Computed values

Calculations on an antiparallel bilayer of GaSe-type InTe in AbbA AccA stacking (sites lettered from the bottom, anions in capitals) with rev-vdW-DF2 (remark: not checked against measurements; sensitive to the choice of valence shells) yield an energy relative to AbbA BaaB stacking of 101.27 meV per unit cell and an interlayer spacing between the facing atomic planes of 4.134 Å.
Calculations on an antiparallel bilayer of GaSe-type AlS on GaS in AbbA AccA stacking (sites lettered from the bottom, anions in capitals, strained to a common lattice) with r2SCAN+rVV10 (remark: not checked against measurements) yield an energy relative to AbbA BaaB stacking of 59.73 meV per unit cell, an interlayer spacing between the facing atomic planes of 3.818 Å and an electrostatic potential step (vacuum above minus below) of 8.8 mV.
With r2SCAN+rVV10, we obtain for a bilayer of GaSe-type Ga2SSe (Se-Ga-Ga-S from the bottom) on GaS in AbbA CbbC stacking (sites lettered from the bottom, anions in capitals, strained to a common lattice) (remark: not checked against measurements) an energy relative to AbbA BaaB stacking of 3.96 meV per unit cell, an interlayer spacing between the facing atomic planes of 3.271 Å, an electrostatic potential step (vacuum above minus below) of -209.3 mV, an interlayer shear mode of rigid layers of 14.1 cm-1, an interlayer breathing mode of rigid layers of 26.9 cm-1 and an electron transfer from the lower layer to the upper of -0.28 ×10¹² cm⁻².
Calculations on a bilayer of GaSe-type GaInTe2 (Te-In-Ga-Te from the bottom) on GaSe-type GaInTe2 (Te-Ga-In-Te from the bottom) in AbbA AccA stacking (sites lettered from the bottom, anions in capitals) with HSE06-D3(BJ) on r2SCAN+rVV10 geometries (remark: not checked against measurements; sensitive to the layer spacing, which this method didn't relax) yield an energy relative to AbbA BaaB stacking of 154.11 meV per unit cell.
Calculations on a bilayer of GaSe-type GaInS2 (S-Ga-In-S from the bottom) on GaSe in AbbA AccA stacking (sites lettered from the bottom, anions in capitals, strained to a common lattice) with rev-vdW-DF2 (remark: not checked against measurements; sensitive to the choice of valence shells) yield an energy relative to AbbA BaaB stacking of 67.80 meV per unit cell and an interlayer spacing between the facing atomic planes of 3.800 Å.